According to PET-MAD-S 1.6 (machine-learned potential), As2Nb (C2/m) has a heat of formation of -0.61 eV atom⁻¹.